First-principles data

RuNiCu2 intermetallic [Cm, monoclinic], biaxially strained by -1% in the (100) plane / DFT (PBE) / cell length a: 9.476 Å / unit-cell parameter b: 2.510 Å / cell length c: 4.537 Å / density: 9.816 g cm⁻³ / average nearest-neighbor distance ⟨d_NN⟩: 2.510 Å / shortest Ni nearest-neighbour distance: 2.510 Å